| Crystal | Space group | Case | Theory | Remark | Defect formation energy [eV] |
|---|---|---|---|---|---|
| CrIn2Se4 | Imma, no. 74 | neutral indium-on-chromium antisite defect (In_Cr), 28-atom supercell, referenced to the pure elements | HSE06 hybrid DFT | doubtful: it includes the strain energy of another functional's geometry | 0.89 |
| Sr5BiAs2 | I4/mcm, no. 140 | neutral strontium vacancy defect (Vac_Sr) (4-fold site), 32-atom supercell, referenced to the pure elements | SevenNet-l3i5 (machine-learned potential) | - | 1.34 |